When Y2Cu2Ga (C2/c, #15) is calculated with DFT (PBEsol), the N(E) within ~0.2 eV of E_F is 0.763 states/eV per atom. We ran r2SCAN meta-GGA on the (11-20) surface of Ti4GaC2Se (P-6m2, #187) (6.3 Å film) and found that its N(E) within ~0.2 eV of E_F is 0.531 states/eV per atom. When the (001) surface of Mo5Al3 (I4/mcm, #140) (11.1 Å film) is calculated with HSE06 hybrid DFT, the N(E) within ~0.2 eV of E_F is 0.473 states/eV per atom. We ran DFT (PBEsol) on the (010) surface of V4Ni2P3 (Amm2, #38) (10.5 Å film) and found that its N(E) within ~0.2 eV of E_F is 0.902 states/eV per atom. We ran DFT (PBEsol) on the (001) surface of HfCoSi (Pnma, #62) (10.5 Å film) and found that its N(E) within ~0.2 eV of E_F is 0.855 states/eV per atom. We ran N12 on the (100) surface of URu2Si2 (I4/mmm, #139) (8.2 Å film) (remark: not the ground state) and found that its N(E) within ~0.2 eV of E_F is 1.362 states/eV per atom, its spin polarisation in the vicinity of the Fermi level is 48.45 % and its maximum site-projected spin moment is 2.084 Bohr magnetons. When the (001) surface of CaMg2Cu2 (C2/m) (10.0 Å film) is calculated with MS-B86bl, the N(E) within ~0.2 eV of E_F is 0.448 states/eV per atom. When the (110) surface of Ba3Pd2Zn4 (C2/m, #12) (8.3 Å film) is calculated with MVS, the N(E) within ~0.2 eV of E_F is 0.605 states/eV per atom. When the (001) surface of Zr4Al (I4/m, #87) (6.4 Å film) is calculated with DFT (PBEsol), the N(E) within ~0.2 eV of E_F is 1.180 states/eV per atom. We ran DFT-LDA on a thin film exposing the (101) face of ScAgAs2 (about 11 Å thick (on the ordered crystal's own axes)) and found that its N(E) within ~0.2 eV of E_F is 0.429 states/eV per atom. When the (110) surface of HfCoNiIn (F-43m, #216) (4.4 Å film) is calculated with DFT (PBEsol), the N(E) within ~0.2 eV of E_F is 0.870 states/eV per atom and the maximum site-projected spin moment is 0.000 Bohr magnetons. When the (11-20) surface of RhCoCu2Al6 (P3m1) (8.1 Å film) is calculated with HSE06 hybrid DFT (remark: doubtful), the N(E) within ~0.2 eV of E_F is 0.345 states/eV per atom. When the (001) surface of AgCu3 (Imma) (14.8 Å film) is calculated with r2SCAN+D3(BJ)-ATM+SOC (remark: doubtful), the N(E) within ~0.2 eV of E_F is 0.287 states/eV per atom. We ran DFT (PBEsol) on the (10-10) surface of Mg2Ga (P-62m, #189) (6.7 Å film) (remark: doubtful) and found that its N(E) within ~0.2 eV of E_F is 0.357 states/eV per atom. When the (110) surface of Ta5RhPt4 (P4/mmm) (7.9 Å film) is calculated with HSE06 hybrid DFT, the N(E) within ~0.2 eV of E_F is 0.835 states/eV per atom. When the (110) surface of Ti2TaSn (P4/mmm, #123) (7.2 Å film) is calculated with DFT (PBEsol), the N(E) within ~0.2 eV of E_F is 1.017 states/eV per atom. We ran DFT (PBEsol) on the (010) surface of ReFeP (Pnma, #62) (3.7 Å film) and found that its N(E) within ~0.2 eV of E_F is 1.194 states/eV per atom, its spin polarisation in the vicinity of the Fermi level is -46.94 % and its maximum site-projected spin moment is 2.294 Bohr magnetons. When the (100) surface of YAgSi (Pnma, #62) (14.1 Å film) is calculated with HSE06 hybrid DFT, the N(E) within ~0.2 eV of E_F is 0.216 states/eV per atom. We ran OFR2 on the (101) surface of Sc2As (P4/nmm) (13.9 Å film) and found that its N(E) within ~0.2 eV of E_F is 1.113 states/eV per atom. When the (001) surface of PtPd2Cu (Cmcm, #63) (5.7 Å film) is calculated with DFT (PBEsol), the N(E) within ~0.2 eV of E_F is 1.527 states/eV per atom. We ran DFT (PBEsol) on a thin film exposing the (110) face of TaCuZn2 (about 8 Å thick) and found that its N(E) within ~0.2 eV of E_F is 0.450 states/eV per atom. We ran r2SCAN+rVV10 on the (100) surface of ZrAl2Si (I4/mmm, #139) (3.8 Å film) and found that its N(E) within ~0.2 eV of E_F is 0.875 states/eV per atom. We ran r2SCAN+SOC on LaRu2GeN (Cmcm, #63) and found that its N(E) within ~0.2 eV of E_F is 0.454 states/eV per atom. We ran r2SCAN meta-GGA on the (010) surface of Sc3As2S (Immm, #71) (10.7 Å film) (remark: doubtful) and found that its N(E) within ~0.2 eV of E_F is 0.255 states/eV per atom.